r²SCAN+rVV10 predicts that a parallel bilayer of MoSi2N4 in AbBcBbA AbBcBbA stacking (under a vertical pressure of 4 GPa, sites lettered from the bottom, anions in capitals) (remark: not checked against measurements) has an energy (enthalpy) relative to AbBcBbA BcCaCcB stacking of 143.11 meV per unit cell and an interlayer spacing d (between the facing atomic planes) of 3.149 Å.